First-principles data

Crystal  Space group  Method  Remark  Enthalpy of formation [eV per atom]  measured
Al$_{3}$LaNi$_{2}$  P6/mmm, hexagonal  r2SCAN  -  -0.60  -
AgCdSn  I4mm, tetragonal  r2SCAN  -  0.09  -
C$_{5}$Mo$_{2}$Si$_{2}$Ti  R3m, rhombohedral  HSE06  -  0.11  -
WMnO4  Cmmm  PBEsol  -  -1.93  WMnO4 (P2/c): formation enthalpy = -315.52 kcal/mol (298 K, derived using literature thermochemical data, hydrogen reduction equilibrium)
GaAl3PAs3  R3m  PBEsol  -  -0.43  -
GeSi$_{3}$W$_{2}$  P4mm, tetragonal  PBEsol  -  -0.33  -
Hg$_{3}$S$_{8}$Zn$_{5}$  P3m1, trigonal  PET-OMat-S (machine-learned potential)  -  -0.52  -
MgB2F8  C2/m  HSE06+D3(BJ)  doubtful  -3.21  -